Computed values

amorphous phase of InGaZnO₄ (270 K/ps quench), O atom (bonded to 1 In, 1 Ga and 1 Zn at 1.92 to 2.08 Å), defect-free, quenched sample 2 by r2SCAN (remark: such values missed their lab check; a learned potential made the glass) => C_Q(¹⁷O) -4.42 MHz, η (EFG) 0.66
amorphous In-Ga-Zn oxide (In:Ga:Zn = 4:1:1), O atom (bonded to 2 In and 1 Ga; 2.79 Å from the defect) at an O vacancy holding two H (charge +2; as one H on metal and a hydroxyl; the missing O was bonded to 3 In and 1 Ga; nearest metals In at 2.2 Å, In at 2.2 Å, In at 2.3 Å, Ga at 2.4 Å and In at 3.1 Å) by HSE06 on r2SCAN geometries (remark: such values missed their lab check; a learned potential made the glass) => C_Q(¹⁷O) 5.27 MHz
amorphous In-Ga-Zn-O (In:Ga:Zn = 2:1:1), O atom (bonded to 2 In and 1 Zn; 3.76 Å from the defect) at an O vacancy holding one H (charge -1; as H on metal; the missing O was bonded to 2 In and 2 Zn; nearest metals Zn at 1.5 Å, Zn at 2.1 Å, In at 2.5 Å, In at 2.5 Å and In at 2.9 Å) by HSE06 on r2SCAN geometries (remark: such values missed their lab check; a learned potential made the glass; it may ionize in a larger cell; metals trap two of the electrons, and in HSE06 such forms are almost never as stable as charge +1; includes a lasting rearrangement of the glass) => C_Q(¹⁷O) 2.98 MHz
amorphous In-Ga-Zn oxide (In:Ga:Zn = 1:3:2), O atom (bonded to 1 In and 3 Zn at 1.93 to 2.14 Å), defect-free, quenched sample 3 by LAK on r2SCAN geometries (remark: such values missed their lab check; a learned potential made the glass) => C_Q(¹⁷O) -2.87 MHz
amorphous form of In₂O₃, O atom (bonded to 4 In; 3.98 Å from the defect) at an O vacancy (charge +2; the missing O was bonded to 4 In; nearest metals In at 2.2 Å, In at 2.4 Å, In at 2.4 Å, In at 2.7 Å and In at 4.0 Å) by HSE06 on r2SCAN geometries (remark: such values missed their lab check; a learned potential made the glass; the sign means little, as η is near 1) => C_Q(¹⁷O) -0.87 MHz
amorphous In-Ga-Zn oxide (In:Ga:Zn = 2:2:1), O atom (bonded to 2 In, 1 Ga and 1 Zn at 1.84 to 2.34 Å), defect-free, quenched sample 1 by HSE06 on r2SCAN geometries (remark: such values missed their lab check; a learned potential made the glass) => C_Q(¹⁷O) 3.56 MHz
amorphous In-Zn mixed oxide with a molar In-to-Zn ratio of 1:3, O atom (bonded to 2 In and 2 Zn; 3.63 Å from the defect) at an O vacancy holding two H (charge 0; as two H on metals; the missing O was bonded to 2 In and 2 Zn; nearest metals Zn at 1.9 Å, Zn at 2.3 Å, In at 2.4 Å, In at 2.6 Å and Zn at 2.7 Å) by HSE06 on r2SCAN geometries (remark: such values missed their lab check; a learned potential made the glass; includes a lasting rearrangement of the glass) => C_Q(¹⁷O) -1.50 MHz
amorphous In-Zn mixed oxide with a molar In-to-Zn ratio of 1:1, O atom (bonded to 3 In and 1 Zn at 2.04 to 2.23 Å), defect-free, quenched sample 3 by r2SCAN with semicore states (remark: such values missed their lab check; a learned potential made the glass) => C_Q(¹⁷O) 2.29 MHz
amorphous In-Ga-Zn oxide (In:Ga:Zn = 4:2:3), O atom (bonded to 1 In and 2 Ga; 2.94 Å from the defect) at an O vacancy (charge 0; the missing O was bonded to 1 In, 1 Ga and 1 Zn; nearest metals In at 1.4 Å, Zn at 1.9 Å, Zn at 2.7 Å, Ga at 3.1 Å and In at 3.4 Å) by HSE06 on r2SCAN geometries (remark: such values missed their lab check; a learned potential made the glass) => C_Q(¹⁷O) 4.99 MHz
amorphous In-Ga-Zn oxide (In:Ga:Zn = 1:2:1), O atom (bonded to 1 In and 2 Ga at 1.82 to 2.13 Å), defect-free, quenched sample 2 by r2SCAN (remark: such values missed their lab check; a learned potential made the glass) => C_Q(¹⁷O) 4.85 MHz, η (EFG) 0.29
amorphous Ga-Zn mixed oxide with a molar Ga-to-Zn ratio of 1:5, O atom (bonded to 1 Ga and 3 Zn; 3.52 Å from the defect) at interstitial H (charge +1; as a hydroxyl; nearest metals Zn at 2.6 Å, Zn at 2.7 Å, Zn at 2.8 Å, Zn at 3.0 Å and Zn at 3.0 Å) by HSE06 on r2SCAN geometries (remark: such values missed their lab check; a learned potential made the glass; includes a lasting rearrangement of the glass) => C_Q(¹⁷O) 2.08 MHz
amorphous In-Ga-Zn-O (In:Ga:Zn = 3:1:2), O atom (neighbours In at 2.12 Å (which has 4 O), In at 2.17 Å (5 O), Zn at 2.18 Å (4 O), In at 2.22 Å (5 O); 2.54 Å from the defect) at interstitial H (charge -1; as H on metal; nearest metals Zn at 1.8 Å, In at 1.8 Å, Ga at 2.3 Å, Zn at 2.6 Å and In at 3.5 Å) by r2SCAN (remark: such values missed their lab check; a learned potential made the glass; usually not the lowest form at this charge) => C_Q(¹⁷O) -3.03 MHz, η (EFG) 0.24